Simulation summary

r²SCAN molecular dynamics run on Si(111):H (1 H per top Si) + 1.7 HF/nm², recoil ejection of Si from the surface, kick along the outward normal to the Si atom and not to its ligands, which has 1 Si-Si, 2 Si-F and 1 Si-H bonds to the surface or its ligands and lies 0.65 Å below the highest atom, 1.15 nm² cell at 0 K, one trajectory after a recoil of 5.19 eV, the departing fragment being the kicked atoms with any ligands that hung on them, less any that have broken away (remark: may be off, as the trajectory didn't conserve energy well) finished: maximum restoring force on the departing fragment = 1.70 eV/Å, rise of the leaving fragment at the point of greatest force pulling it back = 0.25 Å
r²SCAN molecular dynamics run on fluorinated monoclinic HfO₂(1̄11) surface with 18.3 F atoms per nm², recoil ejection of HfF from the surface, Hf at z_top − 2.72 Å (z_top = highest atom), HfF kicked as one unit along the outward normal with its shared ligands, bonded to the surface via 4 Hf-O, 3 Hf-F and 1 F-Hf, A = 1.31 nm², T = 0 K, 22.25 eV recoil, single trajectory, fragment = kicked atoms + ligands that went with them − any that came off (remark: may be off, as the trajectory didn't conserve energy well) finished: maximum restoring force on the departing fragment = 7.36 eV/Å, rise of the leaving fragment at the point of greatest force pulling it back = 3.47 Å